Computed values

1. SiO2 on Si(111), interstitial H (charge -1; 0.5 Å into the amorphous SiO2 from the interface; nearest its centre are H at 0.0 Å, Si at 1.5 Å and O at 2.3 Å) in a stack: PBEsol on HSE06 geometries (remark: atoms' shifts narrowly missed their lab check; one small model of the interface) defect-induced O 1s XPS binding energy shift in the initial-state approximation for the one atom of the lower-valued of 2 types located 3.6 Å from the center of the defect -0.47 eV, defect-induced chemical shift of the oxygen 1s binding energy (initial state, one atom, higher-valued of 2 environments at 3.6 Å from the defect centre) -0.33 eV, defect-induced initial-state Si 2p core-level shift for one atom 3.6 Å from the defect center -0.34 eV
2. SiO2 on 4H-SiC(11-20), Si dangling bond (backed by three C) with added F (charge +1; spin moment 1 μB; at the interface; nearest its centre are F at 0.8 Å, Si at 0.8 Å and C at 2.2 Å) in a stack: PBEsol on HSE06 geometries (remark: atoms' shifts narrowly missed their lab check; one small model of the interface; includes a wider rearrangement of the stack) defect-induced initial-state O 1s core-level shift for one atom 3.1 Å from the defect center 0.28 eV, defect-induced Si 2p XPS binding energy shift in the initial-state approximation for the one atom of the lower-valued of 2 types located 3.2 Å from the center of the defect 0.45 eV, defect-induced chemical shift of the silicon 2p binding energy (initial state, one atom, higher-valued of 2 environments at 3.2 Å from the defect centre) 0.77 eV, defect-induced initial-state C 1s core-level shift for one atom 3.2 Å from the defect center 1.02 eV, defect-induced initial-state Si 2p core-level shift for one atom 3.3 Å from the defect center 0.35 eV, defect-induced O 1s XPS binding energy shift in the initial-state approximation for the one atom of the lower-valued of 2 types located 3.3 Å from the center of the defect 0.66 eV
3. a-Al2O3/a-SiO2 stack, interstitial H (charge -1; 0.5 Å into the amorphous Al2O3 from the interface; nearest its centre are H at 0.0 Å, Al at 1.6 Å and Al at 2.3 Å) in a stack: PBEsol on HSE06 geometries (remark: atoms' shifts narrowly missed their lab check; one small model of the interface; includes a wider rearrangement of the stack) defect-induced initial-state O 1s core-level shift for one atom 2.8 Å from the defect center -0.77 eV, defect-induced initial-state Si 2p core-level shift for one atom 2.9 Å from the defect center -0.58 eV, defect-induced initial-state O 1s core-level shift for one atom 2.9 Å from the defect center -0.72 eV, defect-induced initial-state O 1s core-level shift for one atom 3.4 Å from the defect center -0.99 eV
4. m-HfO2(001)/a-SiO2 heterostructure, O vacancy (charge +2; 1.5 Å into the monoclinic HfO2 from the interface; nearest its centre are O at 1.9 Å, Hf at 2.3 Å and Hf at 2.3 Å) in a stack: PBEsol on HSE06 geometries (remark: atoms' shifts narrowly missed their lab check; one small model of the interface) defect-induced initial-state O 1s core-level shift for one atom 1.9 Å from the defect center 1.00 eV, defect-induced Hf 4f XPS binding energy shift in the initial-state approximation for the one atom of the lower-valued of 2 types located 2.3 Å from the center of the defect 0.55 eV, defect-induced chemical shift of the hafnium 4f binding energy (initial state, one atom, higher-valued of 2 environments at 2.3 Å from the defect centre) 0.83 eV, defect-induced O 1s XPS binding energy shift in the initial-state approximation for the one atom of the lower-valued of 2 types located 2.5 Å from the center of the defect 0.63 eV, defect-induced chemical shift of the oxygen 1s binding energy (initial state, one atom, higher-valued of 2 environments at 2.5 Å from the defect centre) 0.77 eV, defect-induced initial-state Hf 4f core-level shift for one atom 2.5 Å from the defect center 0.41 eV
5. monoclinic HfO2(010) sandwiched between TiN(001) electrodes with an excess of 3.7 O atoms/nm², interstitial O (1.7 Å into the monoclinic HfO2(010) from the electrode's outer plane; nearest its centre are O at 0.0 Å, Ti at 1.9 Å and Hf at 2.0 Å) in a stack: PBEsol on r2SCAN geometries (remark: atoms' shifts narrowly missed their lab check; one small model of the interface; includes a wider rearrangement of the stack) defect-induced O 1s XPS binding energy shift in the initial-state approximation for the one atom of the lower-valued of 2 types located 3.1 Å from the center of the defect -0.03 eV, defect-induced chemical shift of the oxygen 1s binding energy (initial state, one atom, higher-valued of 2 environments at 3.1 Å from the defect centre) 0.18 eV, mean defect-induced chemical shift of the oxygen 1s binding energy (initial state, 2 atoms at 3.2 Å from the defect centre) 0.01 eV, defect-induced initial-state O 1s core-level shift for one atom 3.3 Å from the defect center -0.03 eV, defect-induced initial-state O 1s core-level shift for one atom 3.4 Å from the defect center 0.01 eV, defect-induced initial-state N 1s core-level shift for one atom 3.5 Å from the defect center 0.02 eV